Calculations on CN₂Zn [R3̄m] with r²SCAN yield a formation energy from the elements of -0.10 eV per atom.